formula & space group & theory & absorption cross section per unit volume of a small sphere in water from 400 to 700 nm [μm²/μm³] & absorption cross section per unit volume of a small sphere in water from 700 to 1350 nm [μm²/μm³] \\
\hline
orthorhombic BN2Ti4 & No. 63 & r2SCAN & 15 & 5.3 \\
orthorhombic AgInSr & No. 44 & r2SCAN & 25 & 4.5 \\
orthorhombic MoNi6Ta & No. 25 & r2SCAN & 8.0 & 3.0 \\
rhombohedral PdTe6Ti3 & No. 148 & r2SCAN & 16 & 7.0 \\
Sm3Ru2Ge2 & Pbcm & r2SCAN & 15 & 4.4 \\
ZrMoMn4 & F-43m & r2SCAN & 11 & 3.8 \\
MnFe2Sn3 & Cmmm & r2SCAN & 19 & 6.0 \\
Ga7Al2 & P-31m & r2SCAN & 1.4 & 0.41 \\
cubic CaInMgSc & No. 216 & r2SCAN & 19 & 6.2 \\
Mn3Co & P4/mmm & r2SCAN & 10 & 4.3 \\
cubic AlCo2V & No. 225 & r2SCAN & 6.1 & 2.3 \\
tetragonal CGe2La2Sc2 & No. 139 & r2SCAN & 16 & 4.6 \\
tetragonal AcOsRuSi2 & No. 119 & r2SCAN & 15 & 8.1 \\
SrYIn & I4/mmm & r2SCAN & 25 & 4.7 \\
orthorhombic Al2Mn & No. 65 & r2SCAN & 12 & 3.5 \\
tetragonal Mn2MoNPt & No. 123 & r2SCAN & 18 & 5.6 \\